Calculated properties

orthorhombic Ca2UN3 [Immm, No. 71] | r2SCAN | electron density-of-states effective mass: 2.1 m₀ | conduction-band effective DOS at 300 K: 7.4e+19 cm⁻³ | splitting between the lowest CB and the next like-spin CB: 0.32 eV | effective mass of a hole (m*h): 14 m₀ | hole DOS effective mass: 12 m₀ | valence band effective density of states Nv at 300 K: 1.1e+21 cm⁻³
monoclinic Mo2Ni6Rh [C2/m, No. 12] | r2SCAN | average interband ε₂ between 800 and 2500 nm: 60
BaAg2In2 [I4/mmm] | r2SCAN | real part of the relative permittivity at 633 nm: -15 | imaginary part of the dielectric function at 633 nm: 11
Ca3LaAu4 [Im-3m] | r2SCAN | electron occupation of the 5d subshell per lanthanum atom: 2.7 | occupied La 5d band center relative to the Fermi level: -2.54 eV | electron occupation of the 4f subshell per lanthanum atom: 0.2 | occupied La 4f band center relative to the Fermi level: -2.36 eV | electron occupation of the 5d subshell per gold atom: 9.7 | occupied Au 5d band center relative to the Fermi level: -4.79 eV
trigonal Y3SBr7 [P3m1, No. 156] | r2SCAN+rVV10 shifted to the HSE06 gap | zero-frequency electronic refractive index: 1.93 | optical permittivity ε_opt: 3.73 | refractive index at 589 nm: 1.99 | birefringence Δn at long wavelengths: 0.064 | Δn at 589 nm: 0.074 | Vd: 24
cubic Sr2CoTiO6 [Fm-3m, No. 225] | r2SCAN+U | electric field gradient Vzz at O: 10.3 ×10²¹ V/m² | (Vxx − Vyy)/Vzz at the O site: 0.15 | abs(CQ) for O: 6.38 MHz | highest NQR transition frequency for O: 1.90 MHz
NdIr5 [P6/mmm] | r2SCAN | bare intraband plasma frequency ħω_p: 5.50 eV | lowest of the three principal unscreened plasma energies: 4.86 eV | lowest-energy plasmon: 10.28 eV | plasmonic quality factor −ε1/ε2 at 633 nm: 0.69 | solar absorptance of an opaque sample: 29 % | VLT (10 nm film): 19 %
orthorhombic dicobalt nitride [Pbcn, No. 60] | r2SCAN | average net Bader charge per Co atom: 0.63 e | average net Bader charge per N atom: -1.26 e
rhombohedral Ca3Ta3NbN8 [R-3m, No. 166] | r2SCAN | ΔHf: -1.4 eV/atom
triclinic C26H42Cl4N4O [P1, No. 1] | r2SCAN+rVV10 | electron effective mass at 2° from the c axis: 20 m₀
K2LiVSe4 [Fddd] | r2SCAN+rVV10 | electric field gradient Vzz at K: 0.79 ×10²¹ V/m² | (Vxx − Vyy)/Vzz at the K site: 0.42 | abs(CQ) for K: 1.15 MHz | highest NQR transition frequency for K: 0.592 MHz | electric field gradient Vzz at Li: -0.052 ×10²¹ V/m² | (Vxx − Vyy)/Vzz at the Li site: 0.43
triclinic AgNbS3 [P-1, No. 2] | r2SCAN+rVV10 | average volume per atom: 19 Å³/atom
Pb3V2O8 [P21/c] | r2SCAN | electron density-of-states effective mass: 4.3 m₀ | conduction-band effective DOS at 300 K: 2.2e+20 cm⁻³ | spacing of the two lowest CBs: 0.01 eV | effective mass of a hole (m*h): 4.2 m₀ | hole DOS effective mass: 5.9 m₀ | valence band effective density of states Nv at 300 K: 3.6e+20 cm⁻³
monoclinic ScTa2C2 [C2/c, No. 15] | r2SCAN | incompressibility: 203 GPa
monoclinic Mn(C4H4N2)2(SeCN)2 [C2/m, No. 12] | HSE06 | theoretical minimum direct band gap: 2.51 eV
cubic TaNbMnFe [F-43m, No. 216] | r2SCAN | Ta-5d N(EF) per eV per Ta atom: 0.42 | Nb-4d N(EF) per eV per Nb atom: 0.49 | Mn-3d N(EF) per eV per Mn atom: 0.46 | Fe-3d N(EF) per eV per Fe atom: 0.51
monoclinic ZnNiSi2O6 [C2/c, No. 15] | r2SCAN+U | incompressibility: 109 GPa
orthorhombic NaCoPaO4 [Imma, No. 74] | r2SCAN+U shifted to the HSE06 gap | zero-frequency electronic refractive index: 1.91 | optical permittivity ε_opt: 3.63 | refractive index at 589 nm: 1.94 | birefringence Δn at long wavelengths: 0.152 | Δn at 589 nm: 0.164 | Vd: 34
rhombohedral ScHf4Se8 [R-3m, No. 166] | r2SCAN | average interband ε₂ between 800 and 2500 nm: 4.4
Ti3Ni2Al [Pmc21] | r2SCAN | shortest Ti–Ni distance: 2.34 Å | shortest Ni–Al distance: 2.50 Å
tetragonal SrScIn [P4/nmm, No. 129] | r2SCAN | 450 nm reflectance: 50 % | 550 nm reflectance: 45 % | 633 nm reflectance: 47 % | 650 nm reflectance: 47 %
Sc2Se3 [C2/c] | r2SCAN + SOC | spin-orbit splitting energy Δ0 of the valence band: 0.42 eV | spin splitting ΔEVB: 0.00 meV | VB spin-splitting coefficient α: 0.00 eV Å | CB spin splitting: 0.00 meV | SOC-induced spin-splitting parameter α (conduction band): 0.00 eV Å
monoclinic Na2MnNpTe4 [P2/m, No. 10] | HSE06 | theoretical VBM–CBM gap: 0.0 eV
cubic GaRh2Se4 [Fd-3m, No. 227] | r2SCAN | real part of the relative permittivity at 633 nm: 8.8 | imaginary part of the dielectric function at 633 nm: 12